InPd$_8$Sb$_2$ (space group Cm)
functional: r2SCAN
N_4d(E$_F$) of Pd in states/(eV·Pd atom): 0.27
N_5s(E$_F$) of In in states/(eV·In atom): 0.12
N_5p(E$_F$) of In in states/(eV·In atom): 0.38
N_5s(E$_F$) of Sb in states/(eV·Sb atom): 0.072
N_5p(E$_F$) of Sb in states/(eV·Sb atom): 0.41

NiCu4Al5 (space group C2/m)
functional: r2SCAN
N_3d(E$_F$) of Ni in states/(eV·Ni atom): 0.32
N_3d(E$_F$) of Cu in states/(eV·Cu atom): 0.073
N_3p(E$_F$) of Al in states/(eV·Al atom): 0.24

SrMgAg (space group Pnma)
functional: r2SCAN
N_4d(E$_F$) of Sr in states/(eV·Sr atom): 0.80
N_4d(E$_F$) of Ag in states/(eV·Ag atom): 0.027

GaCr4Te8 (space group F-43m)
functional: r²SCAN+rVV10
N_4s(E$_F$) of Ga in states/(eV·Ga atom): 0.012
N_4p(E$_F$) of Ga in states/(eV·Ga atom): 0.037
N_3d(E$_F$) of Cr in states/(eV·Cr atom): 0.27
N_5s(E$_F$) of Te in states/(eV·Te atom): 0.006
N_5p(E$_F$) of Te in states/(eV·Te atom): 0.44

V3Ga (space group Cmcm)
functional: r2SCAN
N_3d(E$_F$) of V in states/(eV·V atom): 0.59
N_4s(E$_F$) of Ga in states/(eV·Ga atom): 0.008
N_4p(E$_F$) of Ga in states/(eV·Ga atom): 0.088

ScGdSb (space group P4/nmm)
functional: r²SCAN+rVV10
N_5d(E$_F$) of Gd in states/(eV·Gd atom): 0.48
N_4f(E$_F$) of Gd in states/(eV·Gd atom): 0.021
N_3d(E$_F$) of Sc in states/(eV·Sc atom): 0.84
N_5s(E$_F$) of Sb in states/(eV·Sb atom): 0.006
N_5p(E$_F$) of Sb in states/(eV·Sb atom): 0.070

AlSi$_2$Te$_6$ (space group C2/c)
functional: r²SCAN+rVV10
N_3p(E$_F$) of Al in states/(eV·Al atom): 0.038
N_3p(E$_F$) of Si in states/(eV·Si atom): 0.016
N_5s(E$_F$) of Te in states/(eV·Te atom): 0.003
N_5p(E$_F$) of Te in states/(eV·Te atom): 0.40

Al$_2$Fe$_3$Cr (space group Cmmm)
functional: r2SCAN
N_3d(E$_F$) of Cr in states/(eV·Cr atom): 0.54
N_3d(E$_F$) of Fe in states/(eV·Fe atom): 0.87
N_3p(E$_F$) of Al in states/(eV·Al atom): 0.16

IrFe$_3$Hf$_2$ (space group P6$_3$/mmc)
functional: r2SCAN
N_5d(E$_F$) of Hf in states/(eV·Hf atom): 0.38
N_3d(E$_F$) of Fe in states/(eV·Fe atom): 0.50
N_5d(E$_F$) of Ir in states/(eV·Ir atom): 0.43

Ga$_8$As$_7$N (space group F$\bar{4}$3m)
functional: r2SCAN
N_4s(E$_F$) of Ga in states/(eV·Ga atom): 0.009
N_4p(E$_F$) of Ga in states/(eV·Ga atom): 0.020
N_4s(E$_F$) of As in states/(eV·As atom): 0.001
N_4p(E$_F$) of As in states/(eV·As atom): 0.091
N_2p(E$_F$) of N in states/(eV·N atom): 0.043

Ga$_2$Au$_8$Y (space group C2/m)
functional: r2SCAN
N_4d(E$_F$) of Y in states/(eV·Y atom): 0.50
N_5d(E$_F$) of Au in states/(eV·Au atom): 0.072
N_4s(E$_F$) of Ga in states/(eV·Ga atom): 0.10
N_4p(E$_F$) of Ga in states/(eV·Ga atom): 0.38

Y4Bi2AsTe (space group P2/m)
functional: r²SCAN+rVV10
N_4d(E$_F$) of Y in states/(eV·Y atom): 0.41
N_6s(E$_F$) of Bi in states/(eV·Bi atom): 0.002
N_6p(E$_F$) of Bi in states/(eV·Bi atom): 0.087
N_4s(E$_F$) of As in states/(eV·As atom): 0.003
N_4p(E$_F$) of As in states/(eV·As atom): 0.056
N_5s(E$_F$) of Te in states/(eV·Te atom): 0.004